DFT results

oxygen on a monolayer of Be on Ni(111) by PET-MAD (a learned potential) -> adsorption energy E_ads of O at 1/4 monolayer -5.62 eV, E_ads(O) from 1/4 to 1/2 ML -5.77 eV, oxygen adsorption energy for the coverage step from 1/2 to 1 ML -5.20 eV, frequency of the oxygen vibration normal to the surface at 1/4 ML coverage 490 cm^-1